Simulation summary

| formula | space group | system | method | result |
|---|---|---|---|---|
| double perovskite Ba2NiMoO6 | - | oxygen interstitial migration, path: the easiest | r²SCAN+U on a learned potential's paths | migration barrier 1.11 eV |
| tetragonal UFe8Al4(100) slab | I4/mmm | terminated by UFe2Al2 over Al | r2SCAN | work function 3.9 eV |